SmB₅C (P4mm), +1% biaxial strain in (001), no Poisson relaxation
functional: DFT (PBEsol)
computed band gap: 0.00 eV

AlGa₄As₂Sb₃ (Imm2), (100) plane strained biaxially by +2%
functional: PET-OMAD-S (machine-learned potential)
volume: 26.9 Å³/atom

NiCoP (P4/nmm)
functional: r2SCAN meta-GGA
volume: 10.7 Å³/atom

CdZn3S3Te (R3m)
functional: DFT (PBEsol)
lowest optical phonon at the zone centre (negative if imaginary): 61.59 cm⁻¹